Calculated properties

At the r²SCAN level, SrCaPt<sub>2</sub>Sn<sub>4</sub> intermetallic (#38) shows a d<sub>NN</sub>(Pt–Sn) of 2.76 Å, a d<sub>NN</sub>(Ca–Pt) of 3.13 Å and a d<sub>NN</sub>(Sr–Pt) of 3.15 Å. According to r²SCAN, magnesium cadmium oxide (MgCd<sub>4</sub>O<sub>5</sub>) (#139) has an average QTAIM charge of Mg of 1.75 e, an average QTAIM charge of Cd of 1.25 e and an average QTAIM charge of O of -1.35 e. At the r²SCAN level, TlP<sub>4</sub>N<sub>7</sub> (#31) shows an energy offset between the first and second valence bands of 0.32 eV. At the r²SCAN level, LaAgSn intermetallic (#194) shows a ρλ product along the least favorable axis of 123 ×10⁻¹⁶ Ω m². At the r2SCAN+rVV10 shifted to the HSE06 gap level, Sc(NO<sub>3</sub>)<sub>3</sub>·5H<sub>2</sub>O (#2) shows a photon energy hν at the 1 per micron onset of direct absorption of 5.49 eV, a calculated absorption onset relative to the band gap of 0.13 eV, a photon energy hν at the 10 per micron onset of direct absorption of 6.64 eV, a coefficient of direct absorption for 589 nm light of 0.00 per μm and an ideal solar cell efficiency for a 0.5 μm thick absorber with direct absorption only of 0.0 %. According to r²SCAN, lutetium rhodium fluoride (LuRhF<sub>7</sub>) (#4) has a Rh magnetic moment of 0.56 μB. According to r²SCAN, yttrium platinum silicide (Y<sub>2</sub>Pt<sub>12</sub>Si<sub>7</sub>) (#147) has a L* value of 75, an a* coordinate in CIELAB color space of 3, a colour coordinate b* of 4 and a colour coordinate C* (CIELAB) of 5. At the r²SCAN level, Heusler ScNi<sub>2</sub>Sn shows a d<sub>NN</sub>(Ni–Sn) of 2.69 Å and a d<sub>NN</sub>(Sc–Ni) of 2.69 Å. At the r2SCAN+rVV10 level, La<sub>6</sub>NTe<sub>5</sub> (#12) shows a La 5d contribution to N(E<sub>F</sub>) in states per eV per La atom of 1.02, a La 4f contribution to N(E<sub>F</sub>) in states per eV per La atom of 0.15, a N 2p contribution to N(E<sub>F</sub>) in states per eV per N atom of 0.034, a Te 5s contribution to N(E<sub>F</sub>) in states per eV per Te atom of 0.006 and a Te 5p contribution to N(E<sub>F</sub>) in states per eV per Te atom of 0.083. According to r²SCAN, Sr<sub>2</sub>InAl<sub>7</sub> intermetallic (#115) has a 400–700 nm absorption cross section per volume of a sphere in water in the small-particle limit of 8.6 μm²/μm³ and a 700–1350 nm absorption cross section per volume of a sphere in water in the small-particle limit of 4.4 μm²/μm³. At the r2SCAN+rVV10 level, C<sub>6</sub>H<sub>8</sub>BrNO (#14) shows an effective electron mass in the b direction of 1.5 m_e, an electron effective mass m<sub>e</sub>* along the a direction of 2.1 m_e and an electron effective mass perpendicular to the ab plane of 18 m_e. At the r²SCAN level, Hf5SnSb2 (I4/mcm) shows an average QTAIM charge of Hf of 0.96 e, an average QTAIM charge of Sn of -1.44 e and an average QTAIM charge of Sb of -1.67 e. According to r²SCAN, calcium ruthenium germanide (Ca<sub>3</sub>Ru<sub>2</sub>Ge<sub>7</sub>) (#65) has a DOS at the Fermi level of 0.40 per eV per atom. According to r2SCAN+rVV10, lithium silver yttrium bromide (LiAg<sub>2</sub>YBr<sub>6</sub>) (#148) has an energy above the ground-state hull of 18 meV per atom, a cohesive energy of the solid of 3.47 eV per atom and a calculated density of 4.89 g/cm^3. At the r2SCAN+rVV10 level, Sr2Sc2Bi2As (I4/mmm) shows a DOS at the Fermi level of 0.74 per eV per atom. According to r²SCAN, Li<sub>3</sub>Ag<sub>4</sub>Zn<sub>2</sub> intermetallic (#164) has a 4d-projected electron count per Ag site in the occupied bands of 9.9, a mean energy of the filled silver 4d states measured from the Fermi level of -5.03 eV, a 3d-projected electron count per Zn site in the occupied bands of 10 and a mean energy of the filled zinc 3d states measured from the Fermi level of -7.50 eV.